First-principles data

The (110) surface of Ba8Pt3Pd2 (C2/m) (22.9 Å film) was studied in HISS, where its computed bandgap equals 0.00 eV.
Within r²SCAN+SOC, orthorhombic Ba$_2$CdSb$_2$ (Cmc2$_1$) is found to have a computed bandgap of 0.70 eV.
Within HSEsol, a (010) slab of orthorhombic ClErO$_3$Se (Pnma) (film thickness 10.4 Å) (remark: doubtful) is found to have a computed bandgap of 5.16 eV.
Within HISS, a (11$\bar{2}$0) slab of trigonal AlC$_2$Ta$_2$Zr$_3$ (P3m1) (film thickness 7.9 Å) is found to have a computed bandgap of 0.00 eV.
monoclinic Ca$_5$Li$_3$Pt$_3$Sr (Cm) was studied in DFT (PBEsol), where its computed bandgap equals 0.00 eV.
Within DFT (PBEsol), a thin film exposing the (010) face of Cs$_4$O$_4$Pt (roughly 13 angstroms thick, using the ordered phase's crystallographic axes, outermost oxygen atoms replaced by sulfur) is found to have a computed bandgap of 0.00 eV.
Within DFT-LDA, the (100) surface of V3Mo8 (C2/m) (9.4 Å film) is found to have a computed bandgap of 0.00 eV.
Within TASK, the (110) surface of HfZrMoIr (F-43m) (6.9 Å film) is found to have a computed bandgap of 0.00 eV.